[SevenNet-0 (machine-learned potential)] TaMoIr₂Co₄ (space group No. 38) (remark: without LO-TO splitting): top optical phonon = 212 cm⁻¹
[PBEsol+DMFT] Mn₂IrCo₂PdGa₂ (space group No. 115), at 4 GPa: largest lasting moment of a d shell in the paramagnet = 3.632 μB, largest instantaneous moment of a d shell = 3.780 μB
[r²SCAN] CuFe₂IO₆ (space group No. 146) (remark: not the ground state): volume = 12 Å³ per atom
[HSE06] Ba₃SrRh₂O₉ (space group No. 164), at 6 GPa: largest spin moment on one atom = 1.197 μB